Q: What does r²SCAN+rVV10//rev-vdW-DF2 give for Al(N(CH3)2)(CH3)2 adsorbed on Mo(111) (remark: the same calculation in rev-vdW-DF2 missed its lab check on binding energies)?
A: The harmonic free energy of adsorption at 10 Pa (200 °C) is -2.59 eV, the harmonic free energy of adsorption at 10 Pa (300 °C) is -2.28 eV and the harmonic free energy of adsorption at 10 Pa (400 °C) is -1.97 eV.

Q: What does RPBE//rev-vdW-DF2 give for HF adsorbed on the Rh(211) surface (remark: the same calculation in rev-vdW-DF2 missed its lab check on binding energies)?
A: The harmonic free energy of adsorption at 10 Pa (200 °C) is 0.86 eV, the harmonic free energy of adsorption at 10 Pa (300 °C) is 1.05 eV and the harmonic free energy of adsorption at 10 Pa (400 °C) is 1.24 eV.

Task: estimate the optB88-vdW//rev-vdW-DF2 result for MoOI4(ads) on the mixed Mo–Si termination of tetragonal MoSi2(110) (remark: the same calculation in rev-vdW-DF2 missed its lab check on binding energies).
Answer: harmonic free energy of adsorption at 10 Pa (200 °C) -4.86 eV, harmonic free energy of adsorption at 10 Pa (300 °C) -4.54 eV and harmonic free energy of adsorption at 10 Pa (400 °C) -4.24 eV

Q: What does rev-vdW-DF2 give for CH3CCH adsorbed on the Ru(0001) surface (remark: this method missed its lab check on binding energies)?
A: The harmonic free energy of adsorption at 10 Pa (200 °C) is -1.85 eV, the harmonic free energy of adsorption at 10 Pa (300 °C) is -1.59 eV and the harmonic free energy of adsorption at 10 Pa (400 °C) is -1.33 eV.

Task: estimate the r²SCAN+rVV10//rev-vdW-DF2 result for the NO adsorbate on (021)-oriented C49 TiSi2 terminated by its Si plane (lattice constants a < c < b) (remark: the same calculation in rev-vdW-DF2 missed its lab check on binding energies; the surface itself rearranges).
Answer: harmonic free energy of adsorption at 10 Pa (200 °C) -1.44 eV, harmonic free energy of adsorption at 10 Pa (300 °C) -1.18 eV and harmonic free energy of adsorption at 10 Pa (400 °C) -0.92 eV